Q: What does r2SCAN meta-GGA give for Pb2ZrTiO6 (lead zirconium titanium oxide) (Pmm2)?
A: The formation energy is -2.66 eV per atom.

Q: What does r2SCAN+rVV10 give for Ge1 Hf2 O8 Zr1 (Cmmm) (remark: doubtful: it includes the strain energy of another functional's geometry)?
A: The formation energy is -3.35 eV per atom.